Computed values

Formula; Symmetry; Case; Functional; Remark; Result
AgCuSb; No. 216; biaxially strained by -4.5% in the (001) plane, cell otherwise fixed; PET-OMAD-S (machine-learned potential); without LO-TO splitting; highest zone-center phonon frequency 231 cm-1
MgZn2SeTe2; No. 156; -; HSE06 hybrid DFT; -; calculated band gap 1.53 eV